First-principles data

B3LYP-D4/C-PCM with no outer waters predicts that [Zn(C6H6NO6)(H2O)2]− in water (distorted octahedral, singlet, ligand bound by 1 amine N and 3 carboxyl O; ligand, in any protonation state: nitrilotriacetate) has a shortest Zn–ligand bond distance among the carboxyl O donors of 2.075 Å, a d_max(Zn–O_carboxyl) of 2.089 Å, a Zn–N_amine bond distance of 2.196 Å, a r_min(Zn–O_water) of 2.118 Å and a maximum Zn–O distance to coordinated water of 2.210 Å.